compound, space group, case, functional, remark, result
CdBeTe2, Pna21, Li on Cd's site, a hydrogen-like model (on r2SCAN+rVV10's band mass), a hydrogen-like estimate, acceptor level above the VBM 0.08 eV; distance of the deepest charge transition level from the closer band edge 0.08 eV
tetragonal HfZrO4, "P-4m2, #115", Ca incorporated on the Hf sublattice (Ca_Hf), "r2SCAN, against HSE06's band edges", -, acceptor level above the VBM 1.29 eV; distance of the deepest charge transition level from the closer band edge 1.29 eV
roquesite (CuInS2), -, Zn incorporated on the In sublattice (Zn_In), a hydrogen-like model (on r2SCAN's band mass), a hydrogen-like estimate, acceptor level above the VBM 0.07 eV; distance of the deepest charge transition level from the closer band edge 0.07 eV
InAlP2, P-4m2, Be on In's site, a hydrogen-like model (on r2SCAN's band mass), a hydrogen-like estimate, acceptor level above the VBM 0.06 eV; distance of the deepest charge transition level from the closer band edge 0.06 eV
skutterudite CoAs3, "Im-3, #204", N interstitial defect (N_i), a hydrogen-like model (on r2SCAN's band mass), a hydrogen-like estimate, acceptor level above the VBM 0.00 eV
tetragonal MgIn2SnAs4, "I-42m, #121", Fe incorporated on the Sn sublattice (Fe_Sn), "r2SCAN+rVV10, against HSE06's band edges", -, acceptor level above the VBM 0.20 eV; distance of the deepest charge transition level from the closer band edge 0.20 eV; defect PL peak position 0.60 eV; defect capture barrier Eb (classical) 0.76 eV
tetragonal Be2SnSiAs4, "I-4, #82", Ga incorporated on the Si sublattice (Ga_Si), a hydrogen-like model (on r2SCAN's band mass), a hydrogen-like estimate, acceptor level above the VBM 0.03 eV; distance of the deepest charge transition level from the closer band edge 0.03 eV
rhombohedral As2Te2Se, "R-3m, #166", S interstitial defect (S_i), "r2SCAN+rVV10, against HSE06's band edges", relaxed again to a volume 8% larger than its try's, acceptor level above the VBM 0.59 eV; distance of the deepest charge transition level from the closer band edge 0.23 eV
Cu2Al2Se3S, C2, interstitial O, "r2SCAN, against HSE06's band edges", -, acceptor level above the VBM 0.78 eV; distance of the deepest charge transition level from the closer band edge 0.84 eV
monoclinic ZnBe2Se3, "Cc, #9", Li incorporated on the Be sublattice (Li_Be), a hydrogen-like model (on r2SCAN's band mass), a hydrogen-like estimate, acceptor level above the VBM 0.10 eV; distance of the deepest charge transition level from the closer band edge 0.10 eV
hexagonal WMo3Se8, "P-6m2, #187", Ta incorporated on the W sublattice (Ta_W), a hydrogen-like model (on r2SCAN+rVV10's band mass), a hydrogen-like estimate, acceptor level above the VBM 0.09 eV; distance of the deepest charge transition level from the closer band edge 0.09 eV
triclinic Bi7Ta3O18, "P1, #1", O interstitial (O_i), "r2SCAN, against HSE06's band edges", -, acceptor level above the VBM 1.23 eV; distance of the deepest charge transition level from the closer band edge 1.23 eV
orthorhombic InS, "Pnnm, #58", Mg incorporated on the In sublattice (Mg_In), "r2SCAN, against HSE06's band edges", -, acceptor level above the VBM 0.73 eV; distance of the deepest charge transition level from the closer band edge 0.73 eV
zincblende BeS, "F-43m, #216", N incorporated on the S sublattice (N_S), "r2SCAN, against HSE06's band edges", -, acceptor level above the VBM 0.33 eV; distance of the deepest charge transition level from the closer band edge 0.33 eV
monoclinic Ir3Si5, "P2_1/c, #14", Ga incorporated on the Si sublattice (Ga_Si), a hydrogen-like model (on r2SCAN's band mass), a hydrogen-like estimate, acceptor level above the VBM 0.01 eV; distance of the deepest charge transition level from the closer band edge 0.01 eV
monoclinic K2SnSe2, "P2_1/c, #14", Na incorporated on the Sn sublattice (Na_Sn), "r2SCAN+rVV10, against HSE06's band edges", -, acceptor level above the VBM 0.82 eV; distance of the deepest charge transition level from the closer band edge 0.82 eV
triclinic GaAl3O6, "P-1, #2", Mg incorporated on the Ga sublattice (Mg_Ga), "r2SCAN, against HSE06's band edges", -, acceptor level above the VBM 1.71 eV; distance of the deepest charge transition level from the closer band edge 1.71 eV
ScInSe2, R-3m, Ca on Sc's site, a hydrogen-like model (on r2SCAN+rVV10's band mass), a hydrogen-like estimate, acceptor level above the VBM 0.00 eV; distance of the deepest charge transition level from the closer band edge 0.00 eV
WZ InAs, -, C incorporated on the As sublattice (C_As), a hydrogen-like model (on r2SCAN's band mass), a hydrogen-like estimate, acceptor level above the VBM 0.04 eV; distance of the deepest charge transition level from the closer band edge 0.04 eV
Zn3BeS4, R3m, interstitial F, "r2SCAN, against HSE06's band edges", -, acceptor level above the VBM 1.16 eV; distance of the deepest charge transition level from the closer band edge 1.16 eV
monoclinic Ru2SeS3, "P2_1, #4", P incorporated on the S sublattice (P_S), a hydrogen-like model (on r2SCAN's band mass), a hydrogen-like estimate, acceptor level above the VBM 0.08 eV; distance of the deepest charge transition level from the closer band edge 0.08 eV
β-Mg3As2, -, Na incorporated on the Mg sublattice (Na_Mg), a hydrogen-like model (on r2SCAN's band mass), a hydrogen-like estimate, acceptor level above the VBM 0.01 eV; distance of the deepest charge transition level from the closer band edge 0.01 eV
CdBe2Se3, Fdd2, Na on Cd's site, "r2SCAN, against HSE06's band edges", -, acceptor level above the VBM 0.48 eV; distance of the deepest charge transition level from the closer band edge 0.48 eV
Cd5SeS4, R3m, Ag on Cd's site, "r2SCAN+rVV10, against HSE06's band edges", -, acceptor level above the VBM 0.87 eV; distance of the deepest charge transition level from the closer band edge 0.85 eV
In2SbAs, P-4m2, Mg on In's site, a hydrogen-like model (on r2SCAN+rVV10's band mass), a hydrogen-like estimate, acceptor level above the VBM 0.04 eV; distance of the deepest charge transition level from the closer band edge 0.04 eV
trigonal Mg4CdTe5, "P3m1, #156", Na incorporated on the Cd sublattice (Na_Cd), "r2SCAN+rVV10, against HSE06's band edges", -, acceptor level above the VBM 0.54 eV; distance of the deepest charge transition level from the closer band edge 0.54 eV
monoclinic SiO2, "Cm, #8", B incorporated on the Si sublattice (B_Si), "r2SCAN, against HSE06's band edges", -, acceptor level above the VBM 3.61 eV; distance of the deepest charge transition level from the closer band edge 3.61 eV; defect PL peak position 1.42 eV; defect capture barrier Eb (classical) 0.21 eV
cubic Ga7AlP8, "F-43m, #216", Mg incorporated on the Al sublattice (Mg_Al), a hydrogen-like model (on r2SCAN's band mass), a hydrogen-like estimate, acceptor level above the VBM 0.07 eV; distance of the deepest charge transition level from the closer band edge 0.07 eV
orthorhombic Ba3TaAs3O, "Pnma, #62", Ge incorporated on the As sublattice (Ge_As), "r2SCAN+rVV10, against HSE06's band edges", -, acceptor level above the VBM 0.78 eV; distance of the deepest charge transition level from the closer band edge 0.78 eV; defect PL peak position 0.65 eV; defect capture barrier Eb (classical) 0.50 eV
cubic InGa7As8, "F-43m, #216", O interstitial defect (O_i), "r2SCAN, against HSE06's band edges", -, acceptor level above the VBM 1.02 eV; distance of the deepest charge transition level from the closer band edge 0.03 eV
rhombohedral Mg2TeSe, "R3m, #160", N incorporated on the Te sublattice (N_Te), "r2SCAN+rVV10, against HSE06's band edges", -, acceptor level above the VBM 0.53 eV; distance of the deepest charge transition level from the closer band edge 0.53 eV; defect PL peak position 1.69 eV; defect capture barrier Eb (classical) 1.74 eV
cubic RuO4, -, S incorporated on the Ru sublattice (S_Ru), "r2SCAN+rVV10, against HSE06's band edges", -, acceptor level above the VBM 2.82 eV; distance of the deepest charge transition level from the closer band edge 0.74 eV